{"compound": "NbCu₂N₂Br", "space_group": "#187", "method": "r2SCAN meta-GGA", "density of electronic states g(E) within roughly 0.2 eV on either side of the Fermi level [states/eV per atom]": 0.667}
{"compound": "CuNi7", "space_group": "Fm-3m", "method": "DFT (PBE)", "density of electronic states g(E) within roughly 0.2 eV on either side of the Fermi level [states/eV per atom]": 1.435, "spin polarization near the Fermi level [%]": -76.17, "maximum site-projected spin moment [μB]": 0.655}
{"compound": "Cu3Au-type Pt₃Sc", "method": "DFT-LDA", "density of electronic states g(E) within roughly 0.2 eV on either side of the Fermi level [states/eV per atom]": 0.660, "average Fermi velocity [10⁵ m/s]": 4.039}
{"compound": "CdBi5", "space_group": "P-62m", "system": "at 6 GPa", "method": "optB88-vdW", "remark": "doubtful", "density of electronic states g(E) within roughly 0.2 eV on either side of the Fermi level [states/eV per atom]": 0.553}
{"compound": "Zn₆P₃As", "space_group": "#166", "method": "DFT (PBE)", "density of electronic states g(E) within roughly 0.2 eV on either side of the Fermi level [states/eV per atom]": 0.148}
{"compound": "platinum (Pt)", "method": "r2SCAN meta-GGA", "density of electronic states g(E) within roughly 0.2 eV on either side of the Fermi level [states/eV per atom]": 1.770, "average Fermi velocity [10⁵ m/s]": 4.215}
{"compound": "AgCaGe", "space_group": "#189", "system": "(0001) plane strained biaxially by +1.5%", "method": "DFT (PBE)", "density of electronic states g(E) within roughly 0.2 eV on either side of the Fermi level [states/eV per atom]": 0.633, "total energy per atom referenced to zero strain [meV/atom]": 2.658, "avg. in-plane stress (+ = tension) [GPa]": 1.219}
{"compound": "Zn₄PbSe₅", "space_group": "#139", "system": "at a pressure of 6 GPa", "method": "DFT (PBE)", "density of electronic states g(E) within roughly 0.2 eV on either side of the Fermi level [states/eV per atom]": 0.188}
{"compound": "δ2-molybdenum mononitride", "system": "-0.5% uniaxial strain parallel to [0001]", "method": "DFT (PBEsol)", "density of electronic states g(E) within roughly 0.2 eV on either side of the Fermi level [states/eV per atom]": 0.794, "average Fermi velocity [10⁵ m/s]": 3.701, "total energy per atom referenced to zero strain [meV/atom]": 0.377, "uniaxial tensile stress (negative in compression) [GPa]": -2.200}
{"compound": "titanium(IV) selenide (TiSe₂)", "system": "two-dimensional crystal, in-plane ε_xx = ε_yy = -0.5%", "method": "r2SCAN meta-GGA", "density of electronic states g(E) within roughly 0.2 eV on either side of the Fermi level [states/eV per atom]": 0.194, "total energy per atom referenced to zero strain [meV/atom]": 0.854, "avg. in-plane σ_2D (tension > 0) [N/m]": -0.457}
{"compound": "L10 ZnPt", "system": "(001) plane strained biaxially by -2%", "method": "DFT-LDA", "density of electronic states g(E) within roughly 0.2 eV on either side of the Fermi level [states/eV per atom]": 0.221, "average Fermi velocity [10⁵ m/s]": 11.73, "total energy per atom referenced to zero strain [meV/atom]": 8.014}
{"compound": "ε-Hf₃N₂", "system": "(0001) plane strained biaxially by +1%", "method": "rev-vdW-DF2", "density of electronic states g(E) within roughly 0.2 eV on either side of the Fermi level [states/eV per atom]": 0.307, "total energy per atom referenced to zero strain [meV/atom]": 3.704, "avg. in-plane stress (+ = tension) [GPa]": 4.316}